Within r²SCAN+rVV10, an F atom (in F5W; bonded to W, and to Hf of the surface) of reacted WF6 (split into F5H2NW (with NH2 from the slab, on Hf and O) and F (on Hf)) on aminated m-HfO2(001) with 3.8 bridging NH2/nm² and 3.8 bridging OH/nm² (coverage 0.95 per nm²) (remark: the surface is metastable, as it has a lower form; other products may be lower) is found to have a bond length F-W of 2.10 Å, a bond length F-Hf (to the surface) of 2.18 Å and a height above the adsorbate-free surface's top heavy atom of 0.9 Å.

gaseous Ti(NH2) (name: amidotitanium) was studied in G0W0@ωB97X-D3(BJ)//ωB97X-D3(BJ) (remark: not checked against measurements), where its binding energy of occupied level 1 (counted from the highest, with levels of like energy grouped) equals 6.4 eV, its binding energy of occupied level 2 (counted from the highest, with levels of like energy grouped) equals 6.9 eV, its binding energy of occupied level 3 (counted from the highest, with levels of like energy grouped) equals 7.3 eV, its binding energy of occupied level 4 (counted from the highest, with levels of like energy grouped) equals 9.0 eV, its binding energy of occupied level 5 (counted from the highest, with levels of like energy grouped) equals 12.1 eV and its binding energy of occupied level 6 (counted from the highest, with levels of like energy grouped) equals 15.3 eV.

CH3CH(CH2)O* → CH3CHCH2* + O* on Si/Ti-terminated Ti5Si3(0001) was studied in optB88-vdW//rev-vdW-DF2 (remark: not checked against measurements; the program warned about an electronic state; an adsorbed atom has sunk below the surface), where its reaction energy (each species adsorbed separately) equals -2.59 eV.

An N atom (in a molecule with no bond to the surface; bonded to C and W; one of 2 alike) of intact adsorbed W(NtBu)2(NMe2)2 on hydroxylated α-Al2O3(0001) (15.3 bridging OH/nm²) (coverage 0.73 per nm²) was studied in r²SCAN ΔSCF on r²SCAN+rVV10 geometries (remark: its lab check passed, but had no case like this), where its core-level N 1s binding energy (from the vacuum level of the adsorbate-free surface, calibrated to one measured line) equals 401.44 eV.

Within r²SCAN+rVV10 with HSE06 band edges, the point defect Cl_Se in rocksalt lead(II) selenide [Fm-3m] (with the pure elements as reservoirs) (remark: not checked against measurements) is found to have a formation energy with Fermi level in mid gap of -0.91 eV and a most stable charge with Fermi level in mid gap of 1 e.

The reaction O-InMe2* + H2O2 → O-InMe(OMe)* + H2O (oxidant's insertion; following O-H* + InMe3 → O-InMe2* + CH4; the grafted In is bonded to one O and one OH of the surface) on α-cristobalite SiO2(101) with 4.9 single silanols per nm² (1.63 nm² cell) was studied in transition-state theory on HSE06-D3(BJ)//r²SCAN+rVV10 (remark: not checked against measurements; a higher saddle may lie on the way; other bonds change too), where its log10 of the rate of crossing the barrier in s⁻¹ (from the gas at 1 Torr, per free site, 100 °C) equals -7.2, its log10 of the rate of crossing the barrier in s⁻¹ (from the gas at 1 Torr, per free site, 200 °C) equals -5.4, its log10 of the rate of crossing the barrier in s⁻¹ (from the gas at 1 Torr, per free site, 300 °C) equals -4.1, its log10 of the rate of crossing the barrier in s⁻¹ (from the gas at 1 Torr, per free site, 400 °C) equals -3.2, its log10 of the rate constant of crossing the barrier in s⁻¹ (from the adsorbed state, 100 °C) equals -5.3 and its log10 of the rate constant of crossing the barrier in s⁻¹ (from the adsorbed state, 200 °C) equals -1.3.

Within unimolecular rate theory on CCSD(T)//PBE0-D3(BJ), gaseous CH2CCHNH2 (10 Pa in 100 Pa of N2) (remark: the same calculation in ωB97M-V missed its lab check on main-group rates; faster routes may be missing) is found to have a log10 of an upper bound on the total one-step unimolecular decomposition rate in s⁻¹ (100 °C) of -26.3, a log10 of an upper bound on the total one-step unimolecular decomposition rate in s⁻¹ (200 °C) of -16.9, a log10 of an upper bound on the total one-step unimolecular decomposition rate in s⁻¹ (300 °C) of -11.0, a log10 of an upper bound on the total one-step unimolecular decomposition rate in s⁻¹ (400 °C) of -6.9 and a temperature at which an upper bound on the total one-step unimolecular decomposition rate reaches 0.01 s⁻¹ of 595 °C.

An In atom (with a share of the trapped electrons; neighbours O at 2.16, 2.19, 2.20 and 2.30 Å; nearest metal In at 2.77 Å; 4.82 Å from the defect) at interstitial H (charge -1; as a hydroxyl; nearest metals In at 2.4 Å, In at 2.5 Å, In at 2.5 Å, In at 2.6 Å and Ga at 3.0 Å) in amorphous In-Ga oxide (In:Ga = 2:1) was studied in HSE06 on r²SCAN geometries (remark: such values missed their lab check, which had only other elements; a learned potential made the glass; metals trap two of the electrons, and in HSE06 such forms are almost never as stable as charge +1; includes a lasting rearrangement of the glass), where its quadrupole coupling C_Q of ¹¹⁵In equals 128 MHz and its field-gradient asymmetry η equals 0.21.

Within HSE06 on r²SCAN geometries, cleavage through a sheet of Sb on Si sites in the (100) plane of elemental silicon [Fd-3m] (1.69 Sb per nm² or 1 per 4 primitive cells of the plane, neutral cell, cut between atomic planes 1.36 Å apart) (remark: not checked against measurements) is found to have a change in the relaxed work of separation per Sb atom (its segregation energy from the crystal to the new surface, negative if it embrittles) of -2.10 eV, a relative change in the relaxed work of separation (from the pure crystal's) of -19.8 % and a relaxed work of separation (both faces together) of 2.30 J/m².

Zn diffusing by the vacancy mechanism in Os-Al compound OsAl [Pm-3m] (on Al's site, paired with a vacancy of Al, rich limits set by the pure elements or spontaneous vacancies, ignoring other compounds) was studied in RPBE on r²SCAN geometries (remark: the same calculation in r2SCAN missed its lab check; an upper bound; diffusion in real samples may be far faster), where its activation energy of diffusion with equilibrium vacancies (Os-rich) equals 5.44 eV and its activation energy of diffusion with equilibrium vacancies (Al-rich) equals 6.16 eV.

Within r²SCAN with semicore states, a Ga atom (bonded to 4 O at 1.80 to 2.02 Å) in amorphous In-Ga-Zn oxide (In:Ga:Zn = 2:3:1) (defect-free, quenched sample 6) (remark: such values missed their lab check; a learned potential made the glass) is found to have a quadrupole coupling C_Q of ⁷¹Ga of 37.5 MHz.

the gas-phase ion-pair formation e⁻ + CoCp(CO)(CNMe) → CoCp(CO)⁺ + CNMe⁻ (as loosely held pieces) + e⁻ (CNMe: methyl isocyanide) was studied in ωB97M-V//ωB97X-D3(BJ) (remark: not checked against measurements; far from the other functionals; the double hybrid and the other functionals disagree; a ground state's spin is unsure), where its thermochemical threshold energy at 0 K equals 8.57 eV.

An In atom (bonded to 6 O; 3.22 Å from the defect) at interstitial H (charge +1; as a hydroxyl; nearest metals In at 2.4 Å, In at 2.6 Å, In at 2.7 Å, Ga at 2.8 Å and Ga at 2.8 Å) in amorphous In-Ga-Zn-O (In:Ga:Zn = 4:1:1) was studied in HSE06 on r²SCAN geometries (remark: such values missed their lab check, which had only other elements; a learned potential made the glass; includes a lasting rearrangement of the glass), where its quadrupole coupling C_Q of ¹¹⁵In equals -251 MHz.

Within PBEsol ΔSCF on r²SCAN+rVV10 geometries, a surface Ga atom (bonded to 4 O, and to F of the adsorbate; 1.8 Å below the adsorbate-free surface's top heavy atom) beside intact adsorbed MoF6 on hydroxylated β-Ga2O3(010) at a terminal OH coverage of 5.8 nm⁻² and a bridging OH coverage of 5.8 nm⁻² (coverage 0.73 per nm²) (remark: its lab check passed, but had no case like this; its calibration, in a metal, may not carry over; at best metastable, as a reacted form is lower; a bond of the surface opens) is found to have a core-level Ga 2p3/2 binding energy (from the vacuum level of the adsorbate-free surface, calibrated to one measured line) of 1122.66 eV.

Within TASK, H_i near the SiO2/Si0.5Ge0.5(001) interface, Si0.5Ge0.5 strained to Si (4.0 Å into the Si0.5Ge0.5 from interface 2, bonded to 2 Si at charge +1, bonded to 1 Si at charge -1) (remark: one site in one model; its depth differs with its charge; the same calculation in HSE06 missed its lab check) is found to have an effective correlation energy U (charge 0) of -0.30 eV.

Within LAK on r²SCAN geometries, an H atom (neighbours Ga at 1.64 Å (which has 3 O), In at 2.06 Å (5 O); nearest O at 2.52 and 2.70 Å) at an O vacancy with one H 2.8 Å away (charge 0; as H on metal; the missing O was bonded to 2 In, 1 Ga and 1 Zn; the metals nearest to the vacant site are In at 1.2 Å, Zn at 1.9 Å, Ga at 2.5 Å, In at 3.2 Å and Zn at 3.4 Å) in amorphous In-Ga-Zn-O (In:Ga:Zn = 1:3:6) (remark: a learned potential made the glass; it may ionize in a larger cell; this form is never the stable one in HSE06) is found to have a net s spin on the atom (in its PAW sphere) of 0.005 electrons.